Computed values

[r2SCAN+rVV10//rev-vdW-DF2] dissociation of adsorbed SiH3N(CH3)2 into SiH2N(CH3)2* and H* on Si-terminated NiSi2(111) bearing 7.8 CO per nm², slab area 1.15 × 10⁻¹⁴ cm² per cell (remark: the same calculation in rev-vdW-DF2 missed its lab check on clean surfaces' barriers; the layer has a lower arrangement that the search missed; the layer is metastable; it binds differently on the clean surface): energy of the transition state less that on the clean surface, both relative to the gas = 0.93 eV
[PBEsol ΔSCF on r2SCAN+rVV10 geometries] bare, unpassivated (-111) surface of the monoclinic polymorph of HfO2, surface Hf atom (bonded to 6 O, and to N of the adsorbate; 0.9 Å below the adsorbate-free surface's top heavy atom; one of 2 alike) beside the adsorbed product of the step SiH(NMe2)3 → SiH(NMe2)2* + NMe2*, surface concentration Γ = 0.76 nm⁻² (remark: its lab check passed, but had no case like this; its calibration, in a metal, may not carry over; the product may have lower forms; less sure for a transition metal in a compound): core-level Hf 4f7/2 binding energy (from the vacuum level of the adsorbate-free surface, calibrated to one measured line) = 21.45 eV